DFT results

orthorhombic Ni₃Fe (space group No. 47) | PBEsol+SOC | DOS near EF (about ±0.2 eV) 1.046 states/eV per atom | largest atomic spin magnetic moment 2.700 μ_B | maximum absolute m_orb over all atomic sites 0.055 μ_B; vs measured: Ni3Fe (Pm-3m): ordered moment = 3 μB (for Fe, ordered alloy, approximate value, neutron scattering)
cubic Sr₂TiOsO₆ (space group No. 225) | LAK | DOS near EF (about ±0.2 eV) 0.562 states/eV per atom
tetrataenite (FeNi), +1.2% uniaxial strain along [001] | r2SCAN-L | DOS near EF (about ±0.2 eV) 0.595 states/eV per atom | ⟨vF⟩ 4.860 10⁵ m/s | spin polarization near EF -49.99 % | largest atomic spin magnetic moment 2.718 μ_B | strain energy 0.808 meV atom⁻¹ | uniaxial stress (+ tensile, − compressive) 2.381 GPa; vs measured: unstrained Fe0.5Ni0.5 (alloy, Fm-3m): ordered moment = 2.6 μB (for Fe, neutron diffraction and magnetometry)
Ag2NiAu (space group P4/mmm), at 6 GPa | HISS+SOC (remark: doubtful: the average over energy may be far from the value at the Fermi level itself, and can even change the other way) | DOS near EF (about ±0.2 eV) 0.284 states/eV per atom